First-principles data

At the B3LYP-D4/C-PCM with no outer waters level, aqueous [Ce(C2O4)2(OH)(H2O)2]²⁻ (distorted capped trigonal prismatic, doublet, ligand bound by 4 carboxyl O; ligand, in any protonation state: oxalate) shows a shortest distance from Ce to a coordinated carboxyl O atom of 2.459 Å, a Ce–O(ligand carboxyl) bond length (max.) of 2.479 Å, a bond distance between cerium and the hydroxyl oxygen of 2.317 Å, a shortest Ce–OH2 bond length of 2.643 Å and a greatest cerium–oxygen bond length to an aqua ligand of 2.907 Å.